RhPt2Zn intermetallic in R-3m, (11-20) facet, 9.6 Å thick film / r²SCAN / specific surface energy: 2.0 J/m²
Mn6SiGe3 in R3m / r²SCAN / magnetization M: 1.6 μB per atom
AgCu intermetallic in P4/nmm, (001) facet, 14.0 Å thick film / HSE / calculated bandgap: 0.0 eV
YAuO2 in P63/mmc, (10-10) surface, 9.2 Å film / GGA-PBEsol / E_vac − E_CBM: 2.8 eV
Ba2Zn6Sn3 intermetallic in P31m, La incorporated on the Ba sublattice (LaBa), sublattice concentration 1/6 / optB88-vdW (remark: doubtful: it includes the strain energy of another functional's geometry) / substitution energy E_sub: 0.0 eV
V3S4 (trivanadium tetrasulfide) in C2/m, (110) facet, 12.2 Å thick film / PBEsol+DMFT (remark: not the ground state) / maximum long-time d-shell magnetic moment in the paramagnetic phase: 1.818 μ_B / maximum equal-time d-shell moment: 2.386 μ_B
Cs2NpBr6 (cesium neptunium bromide) in Fm-3m, (111) facet, 19.0 Å thick film / HISS / magnetization M: 0.3 μB per atom
Au5In in P2/m / GGA-PBEsol / minimum optical phonon frequency ω_min at the Γ point (imaginary modes negative): 54.38 cm⁻¹
1T-TiTe2 in P-3m1, Sn substituting for Te, 1 in 18 / HSE06+D3(BJ) / DOS within ~0.4 eV of EF: 0.358 states/eV per atom
Rb4GaI5 (rubidium gallium iodide) in I4 / LDA / harmonic mean of the directional hole effective masses: 2.140 m0
TaVO5 in P4/n / GGA-PBEsol / calculated lowest direct bandgap: 1.895 eV
Ta4CrFe3 in P4/mmm, neutral Ta vacancy (next to 8 Fe), 32-atom cell / r²SCAN / DOS within ~0.4 eV of EF: 0.771 states/eV per atom / near-EF spin polarization: 2.76 % / total magnetic moment per cell: 16.51 μ_B / maximum atom-resolved spin moment: 2.263 μ_B